When rhombohedral WS2 is calculated with PBE+D3(BJ), the lattice parameter a is 3.157 Å, the c is 18.11 Å, the density is 7.904 g/cm³, the average nearest-neighbor distance is 2.407 Å and the average distance between S and its 3 nearest neighbours is 2.407 Å. When it is measured, a = 3.162, c = 18.5 Å (3R) and the density is 7.73 g/cm³ (3R). When PdCo3Si8 (Cmmm) is calculated with DFT (LDA), the lattice parameter a is 7.568 Å, the unit-cell edge length b is 10.88 Å, the c is 3.761 Å, the density is 5.448 g/cm³, the average nearest-neighbor distance is 2.285 Å and the average distance between Co and its 8 nearest neighbours is 2.292 Å.